Calculated properties

| formula | symmetry | theory | result |
|---|---|---|---|
| tetragonal Pa2MoSi2 | P4/mbm, no. 127 | r²SCAN | energy of formation -0.5 eV per atom |
| BaAgScTe3 | Cmcm | r2SCAN+rVV10 shifted to the HSE06 gap | refractive index at long wavelengths 2.97; electronic permittivity 8.81; refractive index at 589 nm 3.62; birefringence at long wavelengths 0.153; birefringence at 589 nm 0.559; onset of direct absorption at 1 per μm 1.41 eV |
| monoclinic ordered Sn3PSe1.5S0.5 | C2/m, no. 12 | r2SCAN+rVV10 | elastic constant (C11) 125 GPa; elastic constant (C12) 24.9 GPa; elastic constant (C13) 31.7 GPa; elastic constant (C22) 106 GPa; elastic constant (C23) 65.3 GPa; elastic constant (C33) 101 GPa |
| triclinic C5H5CoN5O3 | P-1, no. 2 | r2SCAN+rVV10 | shear modulus 13.2 GPa; Young's modulus 34.5 GPa; Poisson ratio 0.31; density 2.23 g/cm³; hydrostatic bulk modulus 21.7 GPa; universal anisotropy index 5.3 |
| orthorhombic CaY5Pd6 | Immm, no. 71 | r²SCAN | energy of formation -0.9 eV per atom |
| hexagonal HfTi5 | P-62m, no. 189 | r²SCAN | electrons per atom (filled shells, Hf 5d) 3.3; band centre from the Fermi level (filled shells, Hf 5d) -1.75 eV; electrons per atom (filled shells, Ti 3d) 2.9; band centre from the Fermi level (filled shells, Ti 3d) -1.39 eV |
| Cu6ScO8Cl | Fm-3m | r²SCAN | plasma frequency 1.37 eV; rms Fermi velocity 2.68 ×10⁵ m/s; resistivity times mean free path 73.3 ×10⁻¹⁶ Ω m²; spin polarisation of current 100 % |
| triclinic KSn2VF8 | P-1, no. 2 | r2SCAN+U+rVV10 | sizes of spin moments (with spin-orbit coupling, V) 1.51 μB; net spin moment (with spin-orbit coupling) 2.00 μB per formula unit |
| monoclinic RhIr5B4 | C2/m, no. 12 | r²SCAN | mean interband ε2 from 800 to 2500 nm 34 |
| cubic ScNiPtIn | F-43m, no. 216 | r²SCAN | plasma frequency 4.21 eV; rms Fermi velocity 4.87 ×10⁵ m/s; resistivity times mean free path 14.4 ×10⁻¹⁶ Ω m² |
| tetragonal BaCoRuAs2 | I-4m2, no. 119 | r²SCAN | states at the Fermi level 0.44 per eV per atom |
| orthorhombic RuPd3As2 | Ibam, no. 72 | r²SCAN | mean Bader basin volume (Ru) 14.4 Å³; mean Bader basin volume (Pd) 16.8 Å³; mean Bader basin volume (As) 15.2 Å³ |
| monoclinic C9H4BrN3S2 | P21/c, no. 14 | r2SCAN+rVV10 | mean Bader basin volume (C) 9.9 Å³; mean Bader basin volume (H) 6.3 Å³; mean Bader basin volume (N) 15.4 Å³; mean Bader basin volume (S) 22.4 Å³; mean Bader basin volume (Br) 35.2 Å³ |
| Cs3AuHF | P21/m | r2SCAN+rVV10 | volume 34 Å³ per atom |
| orthorhombic RbNaReH9 | Pnma, no. 62 | r²SCAN | hole mass (along c) 3.8 m_e; hole mass (along b) 9.1 m_e; hole mass (along a) 18 m_e |
| rhombohedral ordered SrSe0.5S0.5 | R-3m, no. 166 | r2SCAN+rVV10 | distance to the next valence band 0.00 eV |